formula, symmetry, system, method, result
Sn6PbGeSi4, C222, -, SOGGA, theoretical E_gap 0.00 eV
IrSbTe(001) surface, P213, 12.8 Å film, N12-SX, electron affinity 4.07 eV
Mg3LaY2Ir3, Amm2, -, r2SCAN meta-GGA, cell length a 4.110 Å; length of lattice vector b 12.60 Å; lattice parameter c 7.333 Å; crystal density 8.448 g/cm³; mean nearest-neighbor separation 2.805 Å; shortest nearest-neighbor distance 2.662 Å
Ba2Hf3O8, C2/m, "(110) surface, 11.4 Å film", DFT (PBEsol), electron affinity 1.46 eV